Calculated properties

crystal & space group & case & method & remark & result \\
\hline
bare Mo(110) slab & - & O atom (in CH3OS; bonded to S, and to Mo of the surface) of reacted MeSO3H (split into CH3OS (on Mo), O (on Mo) and OH (on Mo)), adsorbed at a surface density of 0.89 × 10¹⁴ per cm² & PBEsol ΔSCF on r²SCAN+rVV10 geometries & not checked against measurements; other products may be lower & core-level O 1s binding-energy shift (relative to O bonded to S in gaseous MeSO3H, after adding the adsorbate-free surface's work function) -3.07 eV \\
gaseous GaMe2Br⁻ & - & doublet, anion of: bromodimethylgallium & ωB97X-D3(BJ) & - & Ga-C distance (center to ligand) 2.023 Å; Ga-Br distance 2.487 Å; Br-Ga-C angle 104 degrees; C-Ga-C angle 114 degrees \\
(110) RuAl with 6.0 Cl nm⁻² on its terrace & - & etch step *AlCl + *Cl → AlCl2(g) (the Al is an adatom, and takes Cl from the terrace), lateral cell area of 1.00 nm² & RPBE//r²SCAN+rVV10 & not checked against measurements; its electronic state is in doubt; r2SCAN+rVV10's magnetism here may be an artefact & activation barrier 0.13 eV; reverse barrier (from the adsorbed products) 0.15 eV \\
monoclinic HfO2 & P21/c & W on Hf's site, charge +2, atom: O with 1 W at 1.87 Å and 2 Hf at 2.20 to 2.26 Å, 1.9 Å from the defect & DFT (r2SCAN) & - & Bader charge of O (ground state) -1.15 e; change in the Bader charge of O (from the perfect crystal) 0.14 e \\
single Al adatom on clean Si(100)-p(2×2) with buckled dimers & - & - & transition-state theory on rev-vdW-DF2 with r²SCAN+rVV10's prefactor & the same calculation in r2SCAN+rVV10 missed its lab check on barriers & rate per path of hopping in the easiest direction (25 °C) 3.4e+06 s⁻¹; rate per path of hopping in the easiest direction (100 °C) 5.4e+07 s⁻¹; rate per path of hopping in the easiest direction (250 °C) 1.3e+09 s⁻¹; rate per path of hopping in the easiest direction (400 °C) 7.3e+09 s⁻¹ \\
the gas-phase dissociative ionization e⁻ + TiCl3(NMe2) → TiCl3 + NMe2⁺ + 2 e⁻ & - & - & r²SCAN-D4//ωB97X-D3(BJ) & not checked against measurements; a ground state's spin is unsure; the ion is taken intact, though it has a lower isomer & thermochemical threshold energy at 0 K 11.79 eV \\
gas-phase reaction Rh(EtCp)(CO)2 + H2 → RhH(CO)2 + EtCpH & - & - & r²SCAN-D4//PBE0-D3(BJ) & not checked against measurements & reaction enthalpy at 298 K 185.4 kJ/mol \\
Ru(0001) (clean surface) & - & inhibitor layer of butylsilane (bound by SiH3(nBu) → SiC4H10* + H2), lateral cell area: 1.57 nm² & RPBE//r²SCAN+rVV10 & r2SCAN+rVV10 missed its lab check on layers' densities and losses; some protons have moved & saturation coverage (until sites run out or further molecules gain over 2.0 eV less than the first) 5.1 molecules per nm² \\
reduced-density amorphous InGaZnO₄ (ρ = 4.75 g cm⁻³) & - & O atom (bonded to 3 In and 1 Zn; 3.17 Å from the defect) at an O vacancy holding one H (charge +1; as H on metal; the missing O was bonded to 3 In; nearest metals In at 2.0 Å, In at 2.2 Å, In at 2.3 Å, Ga at 3.2 Å and Zn at 3.6 Å) & HSE06 on r²SCAN geometries & such values missed their lab check; a learned potential made the glass & quadrupole coupling C_Q of ¹⁷O 2.70 MHz \\
pair of neutral Ti and Ta atoms in vacuum & - & lowest electronic state found, relative to the separated-atom limit & scalar-relativistic PBE0 & not checked against measurements; lacks spin-orbit coupling, which matters here & interaction energy (1.6 Å apart) 2.591 eV; interaction energy (1.8 Å apart) -1.261 eV; interaction energy (2 Å apart) -1.980 eV \\
Si–N bond rupture upon H₂SO₄ attack on the silicon nitride model compound Si(NH₂)₃-N(SiH₃)₂ in aqueous media & - & associative reaction path, 1 M etchant as a preformed complex, 3 added explicit waters & ωB97M-V/C-PCM//B3LYP-D4 & this method missed its lab check & Gibbs energy of the reactant complex relative to the separated reactants (25 °C) -26.9 kJ/mol; Gibbs energy of the first transition state relative to the separated reactants (Si-O forms, 25 °C) -8.9 kJ/mol; Gibbs energy of the first intermediate relative to the separated reactants (adduct, 25 °C) -34.1 kJ/mol; Gibbs energy of the second intermediate relative to the separated reactants (adduct, 25 °C) -98.7 kJ/mol; Gibbs energy of the third transition state relative to the separated reactants (H transfer, 25 °C) -85.8 kJ/mol; Gibbs energy of the third intermediate relative to the separated reactants (adduct, 25 °C) -82.5 kJ/mol \\
Si(OH)₃–NHSi(CH₃)₃ + H2O (aqueous Si–N cleavage, SiCN cluster model) & - & extra explicit H2O: 3, medium: pure water, path: associative, not the lowest found & PBE0-D3(BJ)/SMD//B3LYP-D4 & this method missed its lab check; ωB97M-V's Si-N barriers are far below those from measured etch rates & Gibbs energy barrier at 25 °C (largest rise from the reactants or any minimum reached first) 82.1 kJ/mol \\